Crystal, Symmetry, Functional, Result
tetragonal Cu₄CdZnGe₂S₈, P-42m, DFT-r2SCAN, calculated density 4.52 g/cm³; energy relative to the most stable decomposition products 8 meV per atom; E_coh 3.63 eV atom⁻¹
orthorhombic AgCdInPo₃, C222₁, r2SCAN+rVV10, calculated density 7.21 g/cm³; energy relative to the most stable decomposition products 43 meV per atom; E_coh 2.60 eV atom⁻¹; D(EF) 0.00 per eV per atom